LaAs2 (space group P21/c), (010) surface, 13.7 Å film; rev-vdW-DF2 (remark: doubtful: it includes the strain energy of another functional's geometry); surface energy σ 0.9 J m⁻²
rhombohedral InTeS2 (space group R-3m); r2SCAN+D3(BJ)-ATM; heat of formation -0.4 eV atom⁻¹
B1 YN, Ru_Y, site fraction 1/16; r2SCAN+D3(BJ); total magnetization of the cell 1 Bohr magnetons; maximum local spin moment 0.612 Bohr magnetons
(001)-oriented monoclinic La3Ga2Ge4 surface (space group C2/m), slab thickness = 8.5 Å; PBEsol; surface energy σ 0.7 J m⁻²